Computed values

Crystal; Case; Theory; Remark; Result
clean (100)-oriented TiN surface; "surface Ti atom (bonded to 5 N, and to C of the adsorbate; level with the adsorbate-free surface's top heavy atom) beside intact adsorbed MeCHO, coverage 0.86 per nm²"; r2SCAN+rVV10; -; "d_min(Ti–N) 2.12 Å; length of the longest titanium–nitrogen bond 2.18 Å; interatomic distance of the Ti-C bond (substrate to adsorbate) 2.24 Å"
zincite (ZnO); nitrogen substitutional on oxygen (N_O), charge 0, spin 1/2, about Cs symmetry, nucleus: O with 4 Zn at 1.98 to 1.99 Å, 3.14 Å from the atom with the most spin; r2SCAN on HSE06 geometries; its structure isn't quite that of the measured centre; "¹⁷O quadrupolar coupling constant C_Q -0.85 MHz; site spin magnetisation (Voronoi-cell integration) 0.051 electrons"